DFT results

- LiMoOsAl (F-43m): r2SCAN enthalpy of formation -0.34 eV/atom
- InSnTe2 (R-3m): r2SCAN+rVV10 orbital-resolved DOS at EF for In 5s (eV⁻¹ per In atom) 0.45, orbital-resolved DOS at EF for In 5p (eV⁻¹ per In atom) 0.12, orbital-resolved DOS at EF for Sn 5s (eV⁻¹ per Sn atom) 0.085, orbital-resolved DOS at EF for Sn 5p (eV⁻¹ per Sn atom) 0.30, orbital-resolved DOS at EF for Te 5s (eV⁻¹ per Te atom) 0.020, orbital-resolved DOS at EF for Te 5p (eV⁻¹ per Te atom) 0.34